Computed values

We ran DFT (r2SCAN) on S substituting for Al at the (101)[010] symmetric tilt grain boundary in θ-CuAl2 (substituting for Al 0.3 Å from the boundary plane, one solute atom per 0.92 nm²) (remark: not checked against measurements; a lower structure of the clean boundary exists; the solute relaxes over 1 Å off that site) and found that its E_seg vs. substitutional solute in bulk CuAl2 (E_seg < 0: segregation favored) is -0.04 eV.